First-principles data

r2SCAN+rVV10 predicts that Pnma LaScO3(100) on Pnma SrSnO3(001) has an ideal work of separation (W_sep) of 3.02 J m⁻², a minimum interfacial distance of 2.06 Å and an interface dipole potential of -0.212 eV.
r2SCAN+rVV10 gives P63/mmc Tm(0001) on P42/mnm MgF2(100) a minimum interfacial distance of 2.18 Å and an interface dipole potential of -0.628 eV.
r2SCAN+rVV10 with HSE06 band edges predicts that Fm-3m LiF(100) on Pnma PrScO3(101), fit 2 (remark: 4f levels left out) has an E_v(LiF) - E_v(PrScO3) of -3.56 eV and an E_c(LiF) - E_c(PrScO3) of 2.22 eV.
r2SCAN+rVV10 gives I4/mmm In(101) on I-42d CuAlS2(101) a minimum interfacial distance of 2.61 Å and an interface dipole potential of -0.557 eV.
r2SCAN+rVV10 with HSE06 band edges predicts that Pcca BiGaO3(010) on Cmc21 Zn2PN3(100) has an E_v(BiGaO3) - E_v(Zn2PN3) of -0.975 eV and an E_c(BiGaO3) - E_c(Zn2PN3) of -2.25 eV.
r2SCAN+rVV10 gives the CrB-type NiB(010)/trirutile ZnSb2O6(100) interface (remark: this method failed a lab check: work of separation) an ideal work of separation (W_sep) of 1.28 J m⁻².
HSE06 gives PbHg3CdZn4Sn3O16 (P1, No. 1) (carriers: electrons) a HSE06 conduction-band effective mass in the light-mass direction of 0.20 m₀, a HSE06 electron effective mass along the heaviest direction of 0.22 m₀, an assured HSE06 electron DOS effective mass of 0.20 m₀, a HSE06 conduction-band complexity factor of 1, an assured n-type complexity factor calculated with the HSE06 hybrid functional of 1 and a smallest HSE06-calculated vertical energy difference between the electron band and the next band near the CB edge of 2.68 eV.
r2SCAN+rVV10 gives the cubic TiN(100)/D03 Fe3Al(100) interface an ideal work of separation (W_sep) of 3.95 J m⁻², a minimum interfacial distance of 1.94 Å and a contact potential of -1.37 eV.
r2SCAN+rVV10 with HSE06 band edges predicts that cubic LiCl(100)/InSe(0001) [P6_3/mmc] has an E_v(LiCl) - E_v(InSe) of -2.28 eV and an E_c(LiCl) - E_c(InSe) of 4.50 eV.
PBEsol gives Ba2BN2F (R-3m) an E_form of -1.72 eV/atom.
r2SCAN+rVV10 with HSE06 band edges predicts that rhombohedral YOF(01-12)/tetragonal SrTiN2(001), lattice match 2 has an E_v(YOF) - E_v(SrTiN2) of -3.93 eV and an E_c(YOF) - E_c(SrTiN2) of 0.815 eV.
r2SCAN+rVV10 gives the tetragonal TiAl3(101)/TiSi2(010) [Cmcm] interface an ideal work of separation (W_sep) of 3.32 J m⁻², a minimum interfacial distance of 2.41 Å and a contact potential of 0.547 eV.